When Y4As3Se (space group I4/mmm) is calculated with r²SCAN, the hyperbolic bandwidth is 0.00 eV and the avg. Im ε_inter for λ from 800 to 2500 nm is 1.0.
When the Nb-W-Mo compound NbWMo (space group Fmm2) is calculated with r²SCAN, the hyperbolic bandwidth is 0.00 eV and the avg. Im ε_inter for λ from 800 to 2500 nm is 39.
When the Cu-Au-Zn compound Cu6AuZn5 (space group Immm) is calculated with r²SCAN, the hyperbolic bandwidth is 0.00 eV and the avg. Im ε_inter for λ from 800 to 2500 nm is 27.
When the Hf-Cu-Al compound Hf2CuAl (space group Amm2) is calculated with r²SCAN, the hyperbolic bandwidth is 0.00 eV and the avg. Im ε_inter for λ from 800 to 2500 nm is 31.
We ran r2SCAN+rVV10 on Y3CTe2 (space group C2/c) and found that its hyperbolic bandwidth is 0.25 eV and its avg. Im ε_inter for λ from 800 to 2500 nm is 2.6.
When Sr2Pd4Ge3As (space group P-4m2) is calculated with r²SCAN, the hyperbolic bandwidth is 0.00 eV and the avg. Im ε_inter for λ from 800 to 2500 nm is 38.
We ran r²SCAN on YMgAl4 (space group Immm) and found that its hyperbolic bandwidth is 0.00 eV and its avg. Im ε_inter for λ from 800 to 2500 nm is 39.
When Nb6WMo (space group Amm2) is calculated with r²SCAN, the hyperbolic bandwidth is 0.00 eV and the avg. Im ε_inter for λ from 800 to 2500 nm is 24.
When the Ba-In compound BaIn (space group I4/mmm) is calculated with r²SCAN, the hyperbolic bandwidth is 0.00 eV and the avg. Im ε_inter for λ from 800 to 2500 nm is 25.
When the Ta-Nb-W compound Ta2NbW (space group P4/mmm) is calculated with r²SCAN, the hyperbolic bandwidth is 0.00 eV and the avg. Im ε_inter for λ from 800 to 2500 nm is 21.
We ran r²SCAN on the Y-Rh-In compound Y2RhIn8 (space group P4/mmm) and found that its hyperbolic bandwidth is 0.00 eV and its avg. Im ε_inter for λ from 800 to 2500 nm is 40.
We ran r²SCAN on Fe8As (space group I4/mmm) and found that its hyperbolic bandwidth is 0.00 eV and its avg. Im ε_inter for λ from 800 to 2500 nm is 48.
When Ca2YAu6 (space group C2/m) is calculated with r²SCAN, the hyperbolic bandwidth is 0.00 eV and the avg. Im ε_inter for λ from 800 to 2500 nm is 35.
When Ca2NiRhN2 (calcium nickel rhodium nitride) (space group Pmmm) is calculated with r²SCAN, the hyperbolic bandwidth is 0.70 eV and the avg. Im ε_inter for λ from 800 to 2500 nm is 11.
When Sc4NiPdCu2 (space group R-3m) is calculated with r²SCAN, the hyperbolic bandwidth is 0.00 eV and the avg. Im ε_inter for λ from 800 to 2500 nm is 13.
When CuSe (copper selenide) (space group Cmcm) is calculated with r²SCAN, the hyperbolic bandwidth is 0.50 eV and the avg. Im ε_inter for λ from 800 to 2500 nm is 7.0.
When the Ba-Rh-Ag compound Ba5Rh2Ag (space group I4/mcm) is calculated with r²SCAN, the hyperbolic bandwidth is 0.00 eV and the avg. Im ε_inter for λ from 800 to 2500 nm is 26.
When LaPdCu2 (space group Cmcm) is calculated with r²SCAN, the hyperbolic bandwidth is 0.00 eV and the avg. Im ε_inter for λ from 800 to 2500 nm is 36.
We ran r²SCAN on Zr3AuC (zirconium gold carbide) (space group Cmcm) and found that its hyperbolic bandwidth is 0.00 eV and its avg. Im ε_inter for λ from 800 to 2500 nm is 34.
We ran r²SCAN on the La-Zn-Ga compound LaZn2Ga (space group P6_3/mmc) and found that its hyperbolic bandwidth is 0.00 eV and its avg. Im ε_inter for λ from 800 to 2500 nm is 40.
When the Y-Ni-Pt-Zn compound Y3NiPt2Zn3 (space group P-62m) is calculated with r²SCAN, the hyperbolic bandwidth is 0.00 eV and the avg. Im ε_inter for λ from 800 to 2500 nm is 43.
When the Zn-Ga-Al compound ZnGa6Al (space group C2/m) is calculated with r²SCAN, the hyperbolic bandwidth is 0.00 eV and the avg. Im ε_inter for λ from 800 to 2500 nm is 72.
We ran r²SCAN on the La-Au-Ga compound LaAuGa5 (space group P4/mmm) and found that its hyperbolic bandwidth is 0.00 eV and its avg. Im ε_inter for λ from 800 to 2500 nm is 47.
When Y3Mg3RhCuAl (space group P-6) is calculated with r²SCAN, the hyperbolic bandwidth is 0.00 eV and the avg. Im ε_inter for λ from 800 to 2500 nm is 43.